Task: estimate the GGA-PBE result for a neutral Se-on-Sn antisite in a sheet of SnSe2 (36-atom cell).
Answer: geometric thickness (center to center of the outermost atoms) 3.191 angstrom, mean outward relaxation of the nearest neighbours around the defect -0.040 angstrom and displacement d_max of the most displaced host atom 0.042 angstrom

Q: What does GGA-PBEsol give for a (001) film of PbF2 (about 8 Å thick, with Sr for the outermost Pb)?
A: The geometric thickness (center to center of the outermost atoms) is 6.077 angstrom.

Q: What does rev-vdW-DF2 give for a 2D form of GeC (space group No. 187) (layer count 3) (remark: doubtful)?
A: The geometric thickness (center to center of the outermost atoms) is 7.052 angstrom.

Q: What does GGA-PBE give for Ta-site Sb (Sb_{Ta}) in a sheet of TaSe2 (25% Sb doping)?
A: The geometric thickness (center to center of the outermost atoms) is 3.429 angstrom, the avg. dopant–NN distance (6 neighbors) is 2.806 angstrom and the per-atom area change ΔA/A_0 is 7.354 %.

Q: What does GGA-PBEsol give for a neutral vacancy on the Te sublattice (V_{Te}) (6-fold site) in a sheet of Sc2SeTe2 (35-atom simulation cell)?
A: The geometric thickness (center to center of the outermost atoms) is 6.659 angstrom, the mean outward relaxation of the nearest neighbours around the defect is 0.017 angstrom and the displacement d_max of the most displaced host atom is 0.071 angstrom.

Task: estimate the PBE+D3(BJ) result for a 2D form of SnPbO2 (space group No. 129) (layer count 3) (remark: doubtful).
Answer: geometric thickness (center to center of the outermost atoms) 12.26 angstrom

Q: What does GGA-PBEsol give for a neutral S vacancy in a sheet of Sb2SSeTe (35-atom cell)?
A: The geometric thickness (center to center of the outermost atoms) is 6.779 angstrom, the mean outward relaxation of the nearest neighbours around the defect is -0.043 angstrom and the displacement d_max of the most displaced host atom is 0.064 angstrom.

Q: What does LDA give for a neutral Te-on-Se antisite in a sheet of GeSb2SeTe3 (28-atom cell)?
A: The geometric thickness (center to center of the outermost atoms) is 10.82 angstrom, the mean outward relaxation of the nearest neighbours around the defect is 0.090 angstrom and the displacement d_max of the most displaced host atom is 0.169 angstrom.

Q: What does GGA-PBE give for Te-site I (I_{Te}) (6-fold site) in a sheet of AlInSTe2 (12.5% I doping)?
A: The geometric thickness (center to center of the outermost atoms) is 7.038 angstrom, the avg. dopant–NN distance (6 neighbors) is 3.149 angstrom and the per-atom area change ΔA/A_0 is 1.057 %.

Q: What does r²SCAN give for Sb substituting for P in a sheet of P (12.5% Sb)?
A: The geometric thickness (center to center of the outermost atoms) is 1.592 angstrom, the avg. dopant–NN distance (3 neighbors) is 2.542 angstrom and the per-atom area change ΔA/A_0 is 5.928 %.

Q: What does GGA-PBE give for a N substitutional (N_{C}) in a sheet of C (12.5% N doping)?
A: The geometric thickness (center to center of the outermost atoms) is 0.000 angstrom, the avg. dopant–NN distance (3 neighbors) is 1.413 angstrom and the per-atom area change ΔA/A_0 is -1.513 %.

Task: estimate the GGA-PBE result for a neutral vacancy on the W sublattice (V_{W}) (site 1 of 2) in a sheet of MoW2S6 (27-atom simulation cell).
Answer: geometric thickness (center to center of the outermost atoms) 3.151 angstrom, mean outward relaxation of the nearest neighbours around the defect 0.018 angstrom and displacement d_max of the most displaced host atom 0.084 angstrom